1. tetragonal Zn2AcPN4 (space group I-42m), biaxially strained by +0.75% in the (100) plane: r2SCAN meta-GGA low-frequency dielectric constant 16.5
2. monoclinic Mg3CaH4N4 (space group P2): GGA-PBEsol low-frequency dielectric constant 8.8
3. tetragonal ScAsO4 (space group I4_1/a): GGA-PBEsol low-frequency dielectric constant 16.3
4. tetragonal ordered Ba0.8Sr0.2O (space group I4/m): r2SCAN meta-GGA (remark: doubtful: two programs disagree under PBEsol) low-frequency dielectric constant 51.2